Formula, Symmetry, Functional, Result
Th₃MoN₆, "Cmc2₁, orthorhombic", r2SCAN shifted to the HSE06 gap, "real part of the refractive index for E ∥ a at 589 nm 2.79; n (E ∥ b, λ = 589 nm) 2.80; n (E ∥ c, λ = 589 nm) 2.88"
Rb₂PdRh₂S₄, "Fmmm, orthorhombic", r2SCAN shifted to the HSE06 gap, "real part of the refractive index for E ∥ a at 589 nm 3.02; n (E ∥ b, λ = 589 nm) 2.95; n (E ∥ c, λ = 589 nm) 2.56"
TiW(PO₄)₃, "R3c, rhombohedral", r2SCAN+U shifted to the HSE06 gap, "ordinary refractive index at 589 nm 2.03; n (E ∥ c, λ = 589 nm) 2.21"
K2ZnS2, Ibam, r2SCAN+rVV10 shifted to the HSE06 gap, "real part of the refractive index for E ∥ a at 589 nm 1.99; n (E ∥ b, λ = 589 nm) 1.99; n (E ∥ c, λ = 589 nm) 2.07"